Computed values

Ta8Sn (I4/mmm) / r2SCAN+rVV10 / theoretical bandgap: 0.00 eV
Mn2Au4Ag3 (C2/m) / PBEsol+DMFT / theoretical bandgap: 0.00 eV
LiAg2SbSe4 (P-42m) / hybrid DFT (HSE06) / theoretical bandgap: 1.95 eV
CdGePSb (I212121) / DFT-PBEsol / theoretical bandgap: 0.00 eV